Calculated properties

r2SCAN gives an O atom (bonded to 1 In and 2 Ga; 3.41 Å from the defect) at interstitial H (charge +1; as a hydroxyl; nearest metals In at 2.5 Å, Ga at 2.7 Å, In at 2.7 Å, In at 2.8 Å and Ga at 2.9 Å) in In-Ga-O in the amorphous phase (In:Ga at. ratio 1:1) (remark: such values missed their lab check; a learned potential made the glass) a quadrupole coupling C_Q of ¹⁷O of 5.78 MHz and a field-gradient asymmetry η of 0.36.
LAK on r2SCAN geometries gives an O atom (bonded to 1 In and 2 Ga; 3.09 Å from the defect) at interstitial H (charge +1; as a hydroxyl; nearest metals Ga at 2.5 Å, In at 2.6 Å, Ga at 2.7 Å, In at 2.9 Å and Ga at 2.9 Å) in In-Ga-Zn oxide (amorphous, 2:3:1 metal atomic ratio) (remark: such values missed their lab check; a learned potential made the glass) a quadrupole coupling C_Q of ¹⁷O of 5.24 MHz.
HSE06 on r2SCAN geometries gives an O atom (neighbours Zn at 1.98 Å (which has 4 O), Zn at 2.00 Å (4 O), Zn at 2.11 Å (2 O), In at 2.11 Å (5 O); H at 2.30 Å; 2.3 Å from the defect) at an O vacancy with one H 2.3 Å away (charge -1; as H on metal; the missing O was bonded to 1 In and 4 Zn; the metals nearest to the vacant site are Zn at 1.5 Å, Zn at 1.7 Å, Zn at 2.0 Å, Zn at 2.4 Å and In at 2.4 Å) in amorphous In-Zn oxide (In:Zn = 1:5) (remark: such values missed their lab check; a learned potential made the glass; it may ionize in a larger cell; metals trap two of the electrons, and in HSE06 such forms are almost never as stable as charge +1; the sign means little, as η is near 1) a quadrupole coupling C_Q of ¹⁷O of -2.27 MHz and a field-gradient asymmetry η of 0.93.
LAK on r2SCAN geometries gives an O atom (bonded to 2 Ga and 1 Zn; to 1 In, 2 Ga and 1 Zn without the defect; 3.11 Å from the defect) at an O vacancy with one H 4.2 Å away (charge -1; as H on metal; the missing O was bonded to 2 In and 1 Zn; the metals nearest to the vacant site are In at 1.6 Å, In at 1.8 Å, Zn at 2.2 Å, Zn at 2.6 Å and In at 3.4 Å) in a-InGaZnO4 (low density, 5.24 g/cc) (remark: such values missed their lab check; a learned potential made the glass; metals trap two of the electrons, and in HSE06 such forms are almost never as stable as charge +1) a quadrupole coupling C_Q of ¹⁷O of 3.96 MHz.